Calculations on single Na atom on freestanding 1H-WS2 monolayer with one S vacancy in the top S layer with RPBE on r2SCAN+rVV10 geometries (remark: not checked against measurements) yield an Eb(top→bottom) through the sheet, referenced to the landing site of 8.76 eV and a penetration barrier from below, relative to the landing site of 8.36 eV.
With hybrid DFT (HSE06), we obtain for a Ti interstitial defect in Si (charge +2, spin 1, about C3v symmetry, nucleus: Si with 4 Si at 2.35 to 2.42 Å and 1 Ti at 2.81 Å, 2.81 Å from the atom with the most spin, mean of 3 alike) (remark: the isotropic part lacks core polarization) a ²⁹Si principal hyperfine coupling constant (smallest in magnitude) of 1.22 MHz, a middle principal silicon-29 HFC value by magnitude of 1.43 MHz and a ²⁹Si A-tensor eigenvalue of greatest magnitude of -14.0 MHz.
With r2SCAN+rVV10, we obtain for atomic O adsorbed on chlorinated α-Al2O3(0001), with 5.1 terminal Cl and 5.1 bridging OH per nm² (0.73/nm² coverage) (remark: at best metastable, as a reacted form is lower in r2SCAN+rVV10; a bond of the surface opens) a shortest adsorbate–surface O–Al distance of 1.87 Å and a min d(O–O) (adsorbate–substrate) of 1.48 Å.
With r2SCAN-D4//ωB97X-D3(BJ), we obtain for the gas-phase electron-impact dissociative ionization e + IrOCl3 → IrOCl2⁺ + Cl + 2e (remark: not checked against measurements) a thermochemical onset at 0 K of 11.71 eV.